First-principles data

When RuO4 adsorbed on a full inhibitor layer of benzenethiol (bound by PhSH → C6H5S* + ½ H2; 1.9 per nm²), less one molecule per cell, on bare Ru(0001) (1.57 nm² cell) is calculated with rev-vdW-DF2//r²SCAN+rVV10 (remark: not checked against measurements), the molecular adsorption energy (negative if bound) is -4.04 eV.